We ran PET-OMat-S+D3(BJ) (machine-learned potential) on the (100) surface of InAlP2 [P-4m2] (18.0 Å film) and found that its surface energy γ is 1.0 J/m2.
We ran MEAM (force field) on a (111) slab of L12 CuNi₃ (d_slab = 6.0 Å) and found that its surface energy γ is 1.5 J/m2.
We ran PBEsol on a (110) slab of Mg₂AuCd [Fm3̄m, no. 225] (d_slab = 9.4 Å) and found that its surface energy γ is 0.8 J/m2.
We ran PBEsol on a (112̄0) slab of TiCrSb₂ [P3̄m1, no. 164] (d_slab = 8.1 Å) and found that its surface energy γ is 1.4 J/m2.
When a (112̄0) slab of InAlNSb [P3m1, no. 156] (d_slab = 3.9 Å) is calculated with r²SCAN, the surface energy γ is 0.2 J/m2.
When a (110) slab of zinc-blende ZnO (d_slab = 8.2 Å) is calculated with PBE+D4 (remark: doubtful: it includes the strain energy of another functional's geometry), the surface energy γ is 1.1 J/m2.
We ran PBEsol on a (112̄0) slab of Ru₂NiCu [R3̄m, no. 166] (d_slab = 6.5 Å) and found that its surface energy γ is 2.7 J/m2.
We ran PBE on a (010) slab of FeCo [Cmmm, no. 65] (d_slab = 16.2 Å) and found that its surface energy γ is 2.3 J/m2.
When a (112̄0) slab of CoRhAl₄ [R3̄m, no. 166] (d_slab = 8.1 Å) is calculated with PET-OMat-S (machine-learned potential), the surface energy γ is 1.4 J/m2.
When the (10-10) surface of ScHf3 [P63/mmc] (11.1 Å film) is calculated with PBEsol (remark: doubtful: it includes the strain energy of another functional's geometry), the surface energy γ is 1.8 J/m2.
When a (101̄0) slab of GaN (d_slab = 8.3 Å) is calculated with SevenNet-l3i5 (machine-learned potential), the surface energy γ is 1.5 J/m2.
When CdO (Fm-3m) is measured, the mean surface energy is 0.5 J/m² (rough surface enthalpy from heat of dissolution of powder, heat of solution calorimetry). When the (11-20) surface of wurtzite CdO [P63mc] (5.5 Å film) is calculated with CHGNet 0.3.0 (machine-learned potential), the surface energy γ is 0.6 J/m2.